Simulation summary

1. NbTaP2(11-20) slab [#187], 6.6 Å slab: r2SCAN (remark: doubtful: it includes the strain energy of another functional's geometry) surface energy γ 2.5 J/m^2
2. In5AlN6 [P3m1], neutral Al interstitial, 36-atom cell, from the pure elements: SevenNet-0 (machine-learned potential) defect formation energy 2.2 eV
3. tetragonal rutile SnO2(100) slab, 12.0 Å slab: PBE+D3(BJ) IP 8.0 eV; vs lab value: SnO2 (P42/mnm): ionisation energy 7.9 eV
4. B4 MgSe(11-20) slab, 6.3 Å slab: PBEsol IP 6.1 eV